CsIrO₄ (space group C2/c) / r2SCAN / nearest neighbours (Ir–O) 1.75 Å / nearest neighbours (Cs–O) 3.05 Å
Na₄PaNp₃N₈ (space group R3̄m) / r2SCAN / nearest neighbours (Np–N) 2.26 Å / nearest neighbours (Pa–N) 2.30 Å / nearest neighbours (Na–N) 2.68 Å